DFT results

formula, space group, system, experimental value, functional, calculated widest gap in the density of states around EF [eV], calculated E_gap (HOMO-LUMO) [eV]
Ga2PAs, Pm, -, "GaP0.5As0.5 (alloy, F-43m): band gap = 2.05 eV", HSE06, 1.931, 1.931
Ba4PI5, P-1, "Cl substituting for I (ClI) (site 3 of 3), 1 in every 15 substituted", -, HSE06, 2.507, 2.507
Cd4SeTe3, Pc, -, -, DD-r2SCANH, 1.633, 1.633
LiBC4N4, P-43m, "Si substituting for B, 1 in 4", -, optB88-vdW, 5.479, 0.000